OH-terminated a-WO3 (4.1 OH/nm²) as a model for tungsten native oxide, reaction O-H* + Ru(C6H6)(chd) → O-Ru(C6H6)(chd·H)* (Ru(C6H6)(chd) = (benzene)(1,3-cyclohexadiene)ruthenium), 1.46 nm² cell by optB88-vdW//r2SCAN+rVV10 (remark: not checked against measurements; one patch of a glass that a learned potential made) → final-state energy with products adsorbed, relative to reactants at infinite separation -1.37 eV
WCl6/monoclinic ZrO2(-111) adsorption system, bare surface, coverage 0.75 per nm², reacted: split into WCl5 (on O and Zr) and Cl (on Zr), 1 W-Cl bond opened by rev-vdW-DF2//r2SCAN+rVV10 (remark: not checked against measurements; other products may be lower) → reactive chemisorption energy, gas-phase reference (negative = exothermic) -2.96 eV
a-InZnO (In:Zn = 5:1), O atom (bonded to 3 In; 3.74 Å from the defect) at interstitial H (charge +1; as a hydroxyl; nearest metals In at 2.6 Å, In at 2.7 Å, In at 2.9 Å, In at 3.0 Å and In at 3.2 Å) by HSE06 on r2SCAN geometries (remark: such values missed their lab check; a learned potential made the glass) → C_Q(¹⁷O) 4.83 MHz
amorphous InGaZnO4 with 6.9 OH per nm², Cl atom (in Cl2HSi; bonded to Si; accepting an H bond from O; one of 2 alike) of reacted SiHCl3 (split into Cl2HSi (on O) and Cl (on Ga)), coverage 0.86 per nm² by HSE06 ΔSCF on r2SCAN+rVV10 geometries (remark: its lab check passed, but had no case like this; one small patch, and a learned potential made the glass; the surface is metastable, as it has a lower form; other products may be lower) → BE(Cl 2p3/2) relative to E_vac of the surface prior to adsorption (single-line experimental calibration) 205.34 eV
AlH(N(CH3)2)2 on the Al/Sc-terminated Al3Sc(111) surface by RPBE//rev-vdW-DF2 (remark: the same calculation in rev-vdW-DF2 missed its lab check) → ΔE_ads (negative for stable adsorption) -0.93 eV, formation energy ΔEf with respect to solid aluminum and gaseous CH4, NH3 and H2 3.63 eV
bare Si(100) slab with p(2×2) dimer buckling, N atom (bonded to 2 H and C, and to Si of the surface) of intact adsorbed MeNH2, coverage 0.85 per nm² by HSE06 ΔSCF on r2SCAN+rVV10 geometries (remark: not checked against measurements) → core-level N 1s binding-energy shift (relative to N bonded to 2 H and C in gaseous MeNH2) 1.51 eV
elementary step c-(CH2CHCHCHCHCH)* → C6H6* + H* over Mo(321) by rev-vdW-DF2 (remark: not checked against measurements) → surface reaction energy ΔE, each adsorbate in its own cell -0.72 eV
polar Pca21 ZrO2 containing 6.25 Y atoms per 100 cation sites and 1.56 compensating vacancies per 100 O sites (dopants successively filling adjacent cation sheets normal to [001]), stress-free, Zr30Y2O63 cell, uniform polarization reversal through the tetragonal structure by DFT (LDA) (remark: the same calculation in r2SCAN+rVV10 missed its lab check; real films switch at far lower fields) → forward-switching intrinsic Ec, from the steepest gradient of the energy–polarization path 7.8 MV/cm, ideal coercive field from the steepest point of the switching energy profile, backward 6.6 MV/cm